Calculated properties

MACE-MPA-0 (machine-learned potential) run on Zn2C (Fm-3m, #225) finished: lowest optical phonon frequency at Γ (imaginary shown as negative) = 133.7 1/cm
PBEsol run on indium monotelluride (InTe), ultrathin sheet finished: lowest optical phonon frequency at Γ (imaginary shown as negative) = 30.62 1/cm
PBE run on titanium dioxide (TiO2) (Fd-3m, #227), biaxially strained by +1.5% in the (001) plane finished: lowest optical phonon frequency at Γ (imaginary shown as negative) = 49.92 1/cm, average high-frequency dielectric constant = 3.235, direction-averaged n(0) = 1.798, linear birefringence (e-ray index minus o-ray index) = -0.036 [experiment: unstrained TiO2 (phase not stated): refractive index = 2.56; unstrained TiO2 (rutile, P42/mnm): electronic permittivity = 7.37 (weighted mean over directions), size of the birefringence = 0.287 (mean value)]
MACE-MPA-0+D3(BJ) (machine-learned potential) run on BaPbZr2O6 (Pmm2, #25) finished: lowest optical phonon frequency at Γ (imaginary shown as negative) = 40.68 1/cm
EAM (force field) run on CuAl2 (P-3m1), on the lattice of NiAl2 (remark: doubtful: it relaxed to a cell whose proportions differ from the given one's by over 8%) finished: lowest optical phonon frequency at Γ (imaginary shown as negative) = 102.1 1/cm
GFN1-xTB (tight binding) run on nickel disilicide (NiSi2) (Fm-3m, #225), +1.5% (001) biaxial strain, out-of-plane dimension fixed finished: lowest optical phonon frequency at Γ (imaginary shown as negative) = 153.7 1/cm
PET-OMAD-S (machine-learned potential) run on CaC2-type lanthanum dicarbide finished: lowest optical phonon frequency at Γ (imaginary shown as negative) = 174.2 1/cm
PBEsol run on AuCd (P63/mmc) finished: lowest optical phonon frequency at Γ (imaginary shown as negative) = 83.14 1/cm